Rh₂IrIn₃ in Cmmm; DFT (r2SCAN); average imaginary part of the interband relative permittivity (800–2500 nm) 22
U₂RuGa₈ in P4/mmm; DFT (r2SCAN); average imaginary part of the interband relative permittivity (800–2500 nm) 37
U2Co2Sn in P4/mbm; DFT (r2SCAN); average imaginary part of the interband relative permittivity (800–2500 nm) 46
ScPdGa₂ in Pnma; DFT (r2SCAN); average imaginary part of the interband relative permittivity (800–2500 nm) 29